Computed values

Task: estimate the vdW-DF-cx result for Mg4IrCu [I422].
Answer: E_form -0.23 eV atom⁻¹

Task: estimate the vdW-DF-C09 result for InPS2Se2 [C2] (remark: doubtful: it includes the strain energy of another functional's geometry).
Answer: E_form -0.38 eV atom⁻¹

Task: estimate the AM05 result for RbAgSi2 [P4/mmm].
Answer: E_form 0.54 eV atom⁻¹

Task: estimate the HSE06 hybrid DFT result for KIBr2 [R-3m].
Answer: E_form -1.01 eV atom⁻¹